First-principles data

At the r2SCAN level, VFe2Ni9 (P4/mmm, tetragonal) shows a resistivity times mean free path along worst axis of 179 ×10⁻¹⁶ Ω m².

At the r2SCAN level, Rb2Au3 (Immm, orthorhombic) shows a resistivity times mean free path along worst axis of 77.5 ×10⁻¹⁶ Ω m².